First-principles data

We ran r²SCAN on Sr2AgGa (space group Fm-3m) and found that its λ is 0.454 and its electron mean free path (EMFP) at 300 K is 4.747 nm.
We ran r²SCAN on Hf2Nb2N3 (space group Imm2) and found that its λ is 0.675 and its electron mean free path (EMFP) at 300 K is 3.364 nm.
We ran PBEsol on Sr2Pt2In (space group Immm, orthorhombic) and found that its λ is 0.345 and its electron mean free path (EMFP) at 300 K is 8.215 nm.
When LuAg2Al (space group Fm-3m, cubic) is calculated with PBEsol, the λ is 0.463 and the electron mean free path (EMFP) at 300 K is 7.206 nm.
We ran PBEsol on RhPdAs (space group F-43m) (on the lattice of RhNiAs) and found that its λ is 0.296 and its electron mean free path (EMFP) at 300 K is 17.17 nm.
When HfTaAl (space group Ima2, orthorhombic) (keeping the HfTaGa lattice) is calculated with r²SCAN, the λ is 0.387 and the electron mean free path (EMFP) at 300 K is 5.855 nm.
When WRuIr2 (space group Amm2, orthorhombic) is calculated with r²SCAN, the λ is 0.270 and the electron mean free path (EMFP) at 300 K is 13.41 nm.
We ran r²SCAN on TiSiTa2C4 (space group P2/m, monoclinic) and found that its λ is 0.687 and its electron mean free path (EMFP) at 300 K is 4.403 nm.
We ran PBEsol on delafossite PtCoO2 ([1-100], [11-20] shear strain component = +3%) and found that its λ is 0.068 and its electron mean free path (EMFP) at 300 K is 52.25 nm.
We ran r²SCAN on AgZrZnSn (space group Pmmm, orthorhombic) (keeping the MgZrZnSn lattice) and found that its λ is 0.309 and its electron mean free path (EMFP) at 300 K is 10.03 nm.
We ran r²SCAN on Ru2AuAl3 (space group P4/mmm, tetragonal) (keeping the Ru2CuAl3 lattice) (remark: doubtful) and found that its λ is 0.155.
We ran PBEsol on LuAg2In (space group Fm-3m, cubic) and found that its λ is 0.374 and its electron mean free path (EMFP) at 300 K is 8.624 nm.